Computed values

* intermetallic Hf5Mg (P4/mmm, tetragonal): MS2 average volume per atom 22 Å^3/atom
* magnesium copper fluoride MgCuF4 (P21/c, monoclinic): PBE0 (remark: without LO-TO splitting) maximum zone-center phonon frequency (no LO-TO splitting) 545 cm⁻¹
* Li3Sn (Fm-3m), at 3 GPa: AM05 minimum optical phonon frequency ω_min at the Γ point (imaginary modes negative) 256.0 cm⁻¹
* InAlB2N4 (Pm, monoclinic), -0.75% uniaxial deformation along [001]: MS1 average volume per atom 9 Å^3/atom
* TeS2 (C2, monoclinic), at p = 3 GPa: HSE06 calculated min. direct gap 1.702 eV
* copper silver aluminum telluride CuAgAl2Te4 (I-4, tetragonal): optB88-vdW formation enthalpy -0.3 eV atom⁻¹
* gallium nitride GaN (P42/mnm, tetragonal), at p = 8 GPa: evGW@r2SCAN calculated min. direct gap 3.827 eV [experiment: GaN (P63mc) at ambient pressure: band gap 3.39 eV (300 K)]
* Li2Hg2PSb (R3m, rhombohedral): HSE06 density of electronic states g(E) within roughly 0.2 eV on either side of the Fermi level 0.034 states/eV per atom
* Mo5Al (Cmmm): vdW-DF-cx density of electronic states g(E) within roughly 0.2 eV on either side of the Fermi level 0.962 states/eV per atom
* intermetallic IrAgCu6 (P4/mmm, tetragonal): PBEsol average volume per atom 12 Å^3/atom
* Sr9PN5 (Cm, monoclinic): PBEsol average volume per atom 23 Å^3/atom
* Li3PO4 (I-42m, tetragonal): r²SCAN electron effective mass m* 0.61 m_e
* Na2RuCl6 (R-3): rVV10 (remark: without LO-TO splitting) maximum zone-center phonon frequency (no LO-TO splitting) 310 cm⁻¹
* copper zinc bromide Cu2ZnBr4 (I-42m, tetragonal): r²SCAN minimum optical phonon frequency ω_min at the Γ point (imaginary modes negative) 50.23 cm⁻¹, mean high-frequency relative permittivity 4.196, direction-averaged n(0) 2.048
* scandium cobalt oxide Sc6CoO12 (R-3, rhombohedral): PBEsol+SOC density of electronic states g(E) within roughly 0.4 eV on either side of the Fermi level 0.482 states/eV per atom, maximum local spin moment 1.493 μ_B, maximum absolute local orbital moment 0.042 μ_B
* Ni2CuAl4 (I4/mmm): r2SCAN+rVV10 density of electronic states g(E) within roughly 0.2 eV on either side of the Fermi level 0.321 states/eV per atom
* intermetallic Hf2Pb (I4/mcm, tetragonal): PET-OMat-S (machine-learned potential) average volume per atom 23 Å^3/atom
* B1 PbSe, (110) in-plane biaxial strain of -1%: vdW-DF-cx E_strained − E_unstrained 1.764 meV per atom, mean in-plane stress σ_∥ (positive = tensile) -0.982 GPa
* Al5P2As3 (I-4m2, tetragonal): GFN1-xTB (tight binding) (remark: without LO-TO splitting) maximum zone-center phonon frequency (no LO-TO splitting) 410 cm⁻¹
* titanium tantalum niobium carbide TiTa4NbC6 (P3m1, trigonal): PBEsol formation enthalpy -0.7 eV atom⁻¹
* sodium actinium lead selenide NaAcPb2Se4 (I4/mmm, tetragonal): r²SCAN (remark: without LO-TO splitting) maximum zone-center phonon frequency (no LO-TO splitting) 149 cm⁻¹
* MnAl (Pm-3m), +1.6% biaxial strain in the (110) plane: HSE06 (remark: without LO-TO splitting) maximum zone-center phonon frequency (no LO-TO splitting) 285 cm⁻¹
* LuBS3 (C2/m, monoclinic): r²SCAN crystallographic density D_x 5.343 g cm⁻³, ⟨d_NN⟩ 2.078 Å, a-axis lattice constant 10.75 Å, lattice constant b 8.000 Å, lattice parameter c 4.078 Å, conventional unit cell angle β 92.52 °
* NaAlSe2 (R-3m): MACE-MPA-0 (machine-learned potential) (remark: without LO-TO splitting) maximum zone-center phonon frequency (no LO-TO splitting) 329 cm⁻¹
* Cd4SSeTe2 (R3m, rhombohedral), biaxially strained by +1% in the (0001) plane, cell otherwise fixed: PET-MAD-S 1.6 (machine-learned potential) (remark: without LO-TO splitting) maximum zone-center phonon frequency (no LO-TO splitting) 260 cm⁻¹
* Ba4Tl3InAs4 (Cm): PBEsol isotropic aggregate V_S 1.740 km/s, elastic-constant Debye temperature T_D 180.3 K
* Ga3Al2As3P2 (Cm), +2.25% shear strain between [001] and [010]: GFN1-xTB (tight binding) E_strained − E_unstrained 1.493 meV per atom, τ 0.953 GPa
* intermetallic Cu2Ni3Sn2 (R-3m, rhombohedral): PBEsol single-crystal elastic constant C33 233.4 GPa, single-crystal elastic constant C44 13.65 GPa, isotropic Poisson ratio (VRH) 0.417, polycrystalline longitudinal sound velocity 4.224 km/s, isotropic aggregate V_S 1.597 km/s, elastic-constant Debye temperature T_D 225.8 K
* yttrium zinc silicide Y4ZnSi3 (P4/mmm, tetragonal), constrained to the Y4ZnGa3 lattice: BLYP density of electronic states g(E) within roughly 0.2 eV on either side of the Fermi level 0.876 states/eV per atom
* Sn3SeTe2 (C2/c): PBEsol average volume per atom 29 Å^3/atom
* magnesium lanthanum yttrium nitride MgLa2YN (P4/mmm, tetragonal), constrained to the MgLa2InN lattice: HSE06 minimum optical phonon frequency ω_min at the Γ point (imaginary modes negative) 57.38 cm⁻¹
* Cd3Zn2STe4 (Cm, monoclinic): HISS electron effective mass m* 0.13 m_e